## tetragonal Cu1 Pd1 Ti1 [I4mm]
r2SCAN results
V/N: 14.2 Å^3/atom

## monoclinic Ag4 Ca1 Sr5 Zn2 [C2/m], at a pressure of 8 GPa
SevenNet-0 (machine-learned potential) results
V/N: 24.6 Å^3/atom

## ScInC [R-3m], on the lattice of ScInO
HSE06 results
calculated VBM–CBM gap: 0.00 eV

## ScAu5 [F-43m]
PBEsol results
V/N: 18.3 Å^3/atom

## tetragonal Ga5 Ir1 Zr1 [P4/mmm]
HSE06 results
V/N: 17.1 Å^3/atom

## scheelite-type YVO4 [I41/a], -2% uniaxial strain along [001]
r2SCAN results
lowest optical-branch frequency at the BZ center (negative for an imaginary mode): 155.8 cm⁻¹
mean electronic dielectric constant ε∞: 4.637
n∞ (orientational average): 2.153
signed birefringence (nε − nω): -0.095
measured: unstrained YVO4 (I41/amd): size of the birefringence = 0.2225 (single crystal, at 633 nm, 298 K); unstrained YVO4 (tetragonal, I41/amd): refractive index = 2.1 (single crystal, average index)

## WHfSe3Te [P3m1]
r²SCAN+rVV10 results
V/N: 23.7 Å^3/atom

## hexagonal In1 P1 Ti2 [P6₃/mmc]
MACE-MPA-0 (machine-learned potential) results
V/N: 18.1 Å^3/atom

## tetragonal Al2 Se1 Sn1 [I4̄2d], (110) plane strained biaxially by +3%, remaining dimensions unchanged
evGW0@r²SCAN results
calculated minimum direct band gap: 1.471 eV

## hexagonal C2 Ga1 In1 Nb4 [P6̄m2]
BEEF-vdW results
average DOS within approximately ±0.2 eV of the Fermi level: 0.463 states/eV per atom

## rhombohedral Br1 Cl2 K1 [R3̄m]
LDA (VWN) results
electron band mass: 0.93 m_0

## Be2Zn3S4Se [I-4m2], +2.4% shear strain between [100] and [001]
r²SCAN0 results
calculated minimum direct band gap: 4.873 eV

## orthorhombic C1 Ge1 [Imm2]
r2SCAN results
remark: without LO-TO splitting
highest Γ-point phonon frequency: 914 cm⁻¹

## cubic H6 Rb1 Ru1 Y1 [F4̄3m], at the lattice parameters of KYRuH₆
PBEsol results
lowest optical-branch frequency at the BZ center (negative for an imaginary mode): 111.1 cm⁻¹
mean electronic dielectric constant ε∞: 5.692
n∞ (orientational average): 2.386
signed birefringence (nε − nω): 0.000

## rhombohedral Sb1 Se3 Tl3 [R3m]
PBEsol results
remark: without LO-TO splitting
highest Γ-point phonon frequency: 196 cm⁻¹

## BaMgZn2 [Fm-3m]
PBEsol results
remark: without LO-TO splitting
highest Γ-point phonon frequency: 156 cm⁻¹

## rhombohedral Li1 Sb1 Se2 [R3̄m]
PET-OMat-S+D3(BJ) (machine-learned potential) results
remark: without LO-TO splitting
highest Γ-point phonon frequency: 254 cm⁻¹

## tetragonal Pt1 Zn2 [I4/mmm]
SCAN results
V/N: 14.0 Å^3/atom

## monoclinic Cs2 F4 O2 W1 [C2/m]
r2SCAN results
ΔHf: -2.77 eV atom⁻¹

## 2H-NbS₂
HSE06+D3(BJ) results
lowest optical-branch frequency at the BZ center (negative for an imaginary mode): 44.89 cm⁻¹

## rhombohedral Ga1 In1 N4 Sc2 [R3̄m]
PBEsol results
electron band mass: 0.59 m_0

## rhombohedral ordered Mg₀.₅Zn₀.₅Se [R3m]
r2SCAN results
isotropic average of the lattice thermal conductivity tensor at 300 K: 14.12 W/(m·K)
κL (⊥ c, 300 K): 14.76 W/(m·K)
phonon thermal conductivity along the c-axis at 300 K: 12.83 W/(m·K)
average lattice thermal conductivity of the isotopically pure crystal at 300 K: 15.07 W/(m·K)

## monoclinic Ge2 Mg2 N1 P3 [C2]
r2SCAN results
bulk modulus K: 85 GPa

## RhPdZnGe [P4mm]
BEEF-vdW results
V/N: 14.9 Å^3/atom

## tetragonal As2 Co1 Hf1 Sr1 [I4̄m2]
r2SCAN results
average DOS within approximately ±0.2 eV of the Fermi level: 0.380 states/eV per atom
spin polarisation of the electronic states near the Fermi level: -75.13 %
maximum local spin moment: 1.550 Bohr magnetons

## SnGe2N4 [Imma], +1.5% biaxial strain in the (010) plane, other dimensions held
r2SCAN results
average nearest-neighbor distance: 1.980 Å
smallest first-neighbour distance of nitrogen: 1.910 Å
maximum first-shell bond length around nitrogen: 2.161 Å

## trigonal Ir3 Si2 [P3̄m1]
PET-OMAD-S (machine-learned potential) results
V/N: 14.0 Å^3/atom

## tetragonal O1 V1 [P4/nmm]
HSE06 results
average DOS within approximately ±0.2 eV of the Fermi level: 0.471 states/eV per atom
mean magnitude of the group velocity on the Fermi surface: 5.164 10⁵ m/s

## Pb4SbBiO [I4mm]
PBEsol results
V/N: 28.2 Å^3/atom

## trigonal Au1 B1 Ti1 [P3̄m1]
PBEsol results
C33: 308.3 GPa
C44: 75.45 GPa
free-carrier plasma energy averaged over all directions: 2.649 eV
ab-plane unscreened plasma frequency: 2.727 eV
c-axis Drude plasma frequency: 2.485 eV
directionally averaged resistivity–mean free path product: 21.94 10⁻¹⁶ Ω m²

## rhombohedral Cl6 Li1 Na2 Rh1 [R3]
mBEEF results
remark: doubtful: it includes the strain energy of another functional's geometry
ΔHf: -1.58 eV atom⁻¹

## NiAs-type AuSn, ε = +3% along [11̄00], all other strain components zero
HSE06 results
remark: without LO-TO splitting
highest Γ-point phonon frequency: 150 cm⁻¹